Task: estimate the DFT (r2SCAN) result for MoP2 in Cmc2_1, #36 (r2SCAN-relaxed structure, a < c < b).
Answer: product ρλ of resistivity and mean free path (constant mean free path, along a) 44.0 ×10⁻¹⁶ Ω m², product ρλ of resistivity and mean free path (constant mean free path, along b) 91.8 ×10⁻¹⁶ Ω m², product ρλ of resistivity and mean free path (constant mean free path, along c) 34.9 ×10⁻¹⁶ Ω m² and product ρλ of resistivity and mean free path (constant mean free path, from the conductivity's mean over directions) 48.1 ×10⁻¹⁶ Ω m²

Q: What does PBEsol ΔSCF on HSE06 geometries give for an O atom (bonded to 2 Si at 1.62 Å with an angle of 124°; 5.5 Å into the amorphous SiO2 from the interface) in a stack of SiO2/Si3N4 stack (remark: atoms' shifts narrowly missed their lab check; one small model of the interface)?
A: The core-level O 1s binding-energy shift (relative to the mean line inside the amorphous SiO2) is 0.04 eV, the initial-state part of the O 1s shift (relative to the mean line inside the amorphous SiO2) is 0.01 eV and the final-state (screening) part of the O 1s shift (relative to the mean line inside the amorphous SiO2) is 0.03 eV.

Q: What does r2SCAN+rVV10//rev-vdW-DF2 give for dissociation of adsorbed cyclo[C(CH3)CH2CH2CH2CH2CH2] into cyclo[C(CH3)CH2CH2CH2CH2CH]* and H* on Mo(110) (remark: the same calculation in rev-vdW-DF2 missed its lab check)?
A: The activation barrier from the adsorbed reactant is 0.20 eV.

Task: estimate the r2SCAN+rVV10 result for atomic hydrogen adsorbed on the clean (0001) facet of Co (areal density of adsorbates: 1.19 nm⁻²).
Answer: net Bader charge on the adsorbate -0.36 e, work function change on adsorption -0.02 eV and magnitude of the adsorbate's Hirshfeld spin moment 0.01 μB

Task: estimate the r2SCAN+rVV10 result for a wurtzite GaN(0001) film sandwiched between Si-terminated NiSi2(111) electrodes under short-circuit conditions (8 cation planes thick, fluorite-type NiSi2 strained to fit the film, abrupt single-domain model, planes counted from the interface that the polarization points away from) (remark: not checked against measurements).
Answer: out-of-plane polar cation-anion offset in cation plane 1 0.66 Å, out-of-plane polar cation-anion offset in cation plane 2 0.65 Å, out-of-plane polar cation-anion offset in cation plane 3 0.65 Å, out-of-plane polar cation-anion offset in cation plane 4 0.65 Å, out-of-plane polar cation-anion offset in cation plane 5 0.65 Å and out-of-plane polar cation-anion offset in cation plane 6 0.65 Å

Q: What does LAK on r2SCAN geometries give for an O atom (bonded to 1 Ga and 2 Zn; 3.61 Å from the defect) at an O vacancy (charge +2; the missing O was bonded to 2 In and 1 Ga; nearest metals In at 2.1 Å, In at 2.5 Å, Ga at 2.6 Å, Ga at 3.2 Å and Zn at 3.6 Å) in low-density a-InGaZnO4 (ρ = 5.53 g/cm³) (remark: such values missed their lab check; a learned potential made the glass; includes a lasting rearrangement of the glass)?
A: The quadrupole coupling C_Q of ¹⁷O is 5.14 MHz.

Q: What does rev-vdW-DF2 with HSE06 band edges give for the Cr_W defect in 2H-WSe2 in P6_3/mmc, #194 (μi = μi(pure element) for every species) (remark: a lower state may be missing; not checked against measurements)?
A: The formation energy with Fermi level in mid gap is 0.24 eV and the most stable charge with Fermi level in mid gap is 0.00 e.

Q: What does B2GP-PLYP-D3(BJ)//ωB97X-D3(BJ) give for the dissociation of CHClBr into CHCl and Br in the gas phase (remark: not checked against measurements; a ground state's spin is unsure)?
A: The bond dissociation energy at 0 K is 3.01 eV.

Q: What does r2SCAN+rVV10 give for the etch step (*Si)Si(OH)3 + H2O(g) + H2O(g) → *SiH + H2O(g) + Si(OH)4(g) (H2O breaking the last Si-Si back bond, with a second H2O as the proton's relay; once the site has reacted with 2 H2O) on Si(111), with one H on each top Si atom (1.15 nm² cell) (remark: not checked against measurements)?
A: The co-adsorption energy of both molecules before reaction (negative if bound) is -1.05 eV.

Task: estimate the r2SCAN with HSE06 band edges result for the Fe_Ti defect in cubic SrTiO3 in Pm-3m, #221 (under the most favourable growth conditions for the dopant, Δμ_Fe = -2.93 eV and Δμ_Ti = -8.78 eV relative to the elemental phases) (remark: not checked against measurements).
Answer: formation energy with Fermi level at valence band top (charge +1) -0.94 eV, formation energy with Fermi level at valence band top (charge 0) 0.51 eV, formation energy with Fermi level at valence band top (charge -1) 1.91 eV, formation energy with Fermi level at valence band top (charge -2) 4.75 eV and formation energy with Fermi level in mid gap 0.25 eV

Q: What does B3LYP-D4/C-PCM with no outer waters give for aqueous [Cr(OH)4(H2O)2]⁻ (octahedral, quartet)?
A: The shortest bond length from Cr to hydroxide is 1.934 Å, the longest bond length from Cr to hydroxide is 1.967 Å and the bond length from Cr to water is 2.174 Å.

Task: estimate the transition-state theory on optB88-vdW//r2SCAN+rVV10 result for tricarbonyl(trimethylenemethane)ruthenium adsorbed on a full inhibitor layer of CF3COOH (bound by CF3COOH + NH2* → C2O2F3* + NH3; 3.4 per nm²), less one molecule per cell, on amorphous Si3N4 surface with 4.3 NH2 nm⁻² and 4.3 NH nm⁻² (A = 1.16 nm² per cell) (remark: not checked against measurements; one patch of a glass that a learned potential made; the slab has a lower form; with estimated vibrations).
Answer: Arrhenius activation energy of molecular desorption (250 °C) 0.81 eV, log10 of the rate constant of molecular desorption in s⁻¹ (150 °C) 7.9, log10 of the rate constant of molecular desorption in s⁻¹ (250 °C) 9.8 and log10 of the rate constant of molecular desorption in s⁻¹ (350 °C) 11.0